[PBEsol + Boltzmann transport with a constant mean free path] SrCdGe (Pnma, No. 62), r2SCAN-relaxed structure, b < a < c (remark: not checked against measurements): orbital contribution to the transverse MR ratio (3-axis avg., B·λ = 100 T·nm) = 5.4 %, orbital contribution to the transverse MR ratio (3-axis avg., B·λ = 1000 T·nm) = 120 %, orbital Δρ/ρ (B ∥ I, three-axis average, Bℓ = 100 T nm) = 1.6 %, orbital Δρ/ρ (B ∥ I, three-axis average, Bℓ = 1000 T nm) = 16 %